crystal	space group	system	method	remark	smallest-magnitude ¹⁹F HFC tensor principal component [MHz]	intermediate-magnitude principal value of the ¹⁹F hyperfine tensor [MHz]	¹⁹F hyperfine A-tensor eigenvalue with the largest absolute value [MHz]	core-electron contribution A1c to the ¹⁹F Fermi contact term [MHz]
bixbyite In₂O₃	-	Fᵢ, charge 0, spin 1/2, about C1 symmetry, nucleus: F with 2 In at 2.12 to 2.17 Å and 1 O at 2.26 Å, part of the defect, 2.26 Å from the atom with the most spin	HSE06 hybrid DFT	in a test radical the isotropic part was over 25% off the all-electron value	0.02	1.70	456	-105
cubic C	Fd3̄m	F_C, charge -2, spin 1/2, about Cs symmetry, nucleus: F with 1 C at 1.31 Å, part of the defect, 1.97 Å from the atom with the most spin	HSE06 hybrid DFT	in a test radical the isotropic part was over 25% off the all-electron value	4.53	-7.12	337	-89.3